[CHGNet 0.3.0 (machine-learned potential)] MgZnO2 in R-3m, +2.4% biaxial strain in the (0001) plane: energy relative to the unstrained cell = 9.489 meV/atom, mean in-plane stress, positive in tension = 6.136 GPa
[r2SCAN] YScInN3 in C2/m, +1.5% shear strain between [010] and [001]: energy relative to the unstrained cell = 1.223 meV/atom, shear stress = 2.012 GPa
[LAK] Cl1 N1 Pt2 in P-4m2, #115, biaxially strained by +1.6% in the (001) plane: energy relative to the unstrained cell = 3.549 meV/atom, mean in-plane stress, positive in tension = 2.241 GPa
[PBE] Mg4STe3 in P-4m2, -0.75% biaxial strain in the (001) plane: energy relative to the unstrained cell = 0.411 meV/atom, mean in-plane stress, positive in tension = -0.281 GPa
[MACE-MPA-0 (machine-learned potential)] Co6 Ge5 Si1 Ti1 in P6mm, #183, +1.5% strain applied along the [0001] axis: energy relative to the unstrained cell = 2.915 meV/atom, uniaxial stress, positive in tension = 4.748 GPa
[r2SCAN] ordered Sn0.2Si0.3Ge0.5 in Imm2, #44, -1.5% strain applied along the [010] axis: energy relative to the unstrained cell = 2.388 meV/atom, uniaxial stress, positive in tension = -2.039 GPa
[PBE] Bi1 Sb1 Se3, nanosheet, +1.2% equibiaxial in-plane strain: energy relative to the unstrained cell = 1.922 meV/atom, mean in-plane stress, positive in tension = 0.965 N/m
[PET-OMat-S (machine-learned potential)] Co8 Nb2 Ta1 Ti1 in P3m1, #156, [0001] axis strained by +1.5%, remaining dimensions unchanged: energy relative to the unstrained cell = 2.840 meV/atom, uniaxial stress, positive in tension = 4.676 GPa
[PET-OMat-S (machine-learned potential)] Na4Mg2SeS3 in Fmm2, +4.5% uniaxial strain along [010], other dimensions held: energy relative to the unstrained cell = 7.713 meV/atom, uniaxial stress, positive in tension = 2.033 GPa
[PBE] ordered Cd0.5Zn0.5O in P3m1, #156, [0001], [1-100] shear strain component = +4.5%: energy relative to the unstrained cell = 1.792 meV/atom, shear stress = 0.883 GPa
[PBEsol] 3C-silicon carbide, biaxially strained by +1.5% in the (110) plane: energy relative to the unstrained cell = 7.885 meV/atom, mean in-plane stress, positive in tension = 8.018 GPa
[PET-MAD-S 1.6+D3(BJ) (machine-learned potential)] PbSrTi2O6 in Fm-3m, +1% uniaxial strain along [001]: energy relative to the unstrained cell = 0.962 meV/atom, uniaxial stress, positive in tension = 2.546 GPa
[vdW-DF-cx] Mo3 S7 Ta1 Te1 in Cm, #8, -1.5% equibiaxial strain in (100), other strain components zero: energy relative to the unstrained cell = 6.664 meV/atom, mean in-plane stress, positive in tension = -3.824 GPa
[PET-OMat-S (machine-learned potential)] PtBi2 in P31m, -3% biaxial strain in the (0001) plane: energy relative to the unstrained cell = 13.16 meV/atom, mean in-plane stress, positive in tension = -2.517 GPa
[MACE-MPA-0 (machine-learned potential)] Ba2 Cl2 Co1 O6 Se2 in Pnnm, #58, [010] axis strained by -1.5%, remaining dimensions unchanged: energy relative to the unstrained cell = 0.871 meV/atom, uniaxial stress, positive in tension = -0.990 GPa
[SevenNet-l3i5 (machine-learned potential)] chromium nitride in I4/mmm, #139, biaxially strained by +1% in the (001) plane: energy relative to the unstrained cell = 0.506 meV/atom, mean in-plane stress, positive in tension = 0.955 GPa
[r2SCAN] ordered Cd0.25Zn0.75S0.5Se0.5 in R3m, #160, biaxially strained by -1.2% in the (11-20) plane: energy relative to the unstrained cell = 2.422 meV/atom, mean in-plane stress, positive in tension = -1.440 GPa
[PBEsol] Ti2NbCN2 in P-3m1, -4.5% biaxial strain in the (0001) plane: energy relative to the unstrained cell = 69.25 meV/atom, mean in-plane stress, positive in tension = -26.10 GPa
[CHGNet 0.3.0 (machine-learned potential)] ordered Hg0.5Zn0.5S in R3m, #160, -2.4% equibiaxial strain in (11-20), other strain components zero: energy relative to the unstrained cell = 10.91 meV/atom, mean in-plane stress, positive in tension = -3.350 GPa
[SevenNet-l3i5 (machine-learned potential)] ordered Sc0.25Ga0.75N in Pm-3m, #221, biaxially strained by +1% in the (110) plane: energy relative to the unstrained cell = 2.629 meV/atom, mean in-plane stress, positive in tension = 4.022 GPa
[SevenNet-l3i5+D3(BJ) (machine-learned potential)] CsCl-type CsAu in Pm-3m, +2.4% uniaxial strain along [001]: energy relative to the unstrained cell = 1.270 meV/atom, uniaxial stress, positive in tension = 0.443 GPa
[SevenNet-0 (machine-learned potential)] titanium orthosilicate in P2, #3, [010] axis strained by +2.25%, remaining dimensions unchanged: energy relative to the unstrained cell = 2.914 meV/atom, uniaxial stress, positive in tension = 2.540 GPa
[PBEsol] Cu3 Mn1 in Pmmm, #47, biaxially strained by +3% in the (001) plane (remark: doubtful): energy relative to the unstrained cell = 15.73 meV/atom
[MACE-MPA-0 (machine-learned potential)] Na4 O5 Te1 in P-1, #2, +3.6% equibiaxial strain in (001), other strain components zero: energy relative to the unstrained cell = 11.21 meV/atom, mean in-plane stress, positive in tension = 3.449 GPa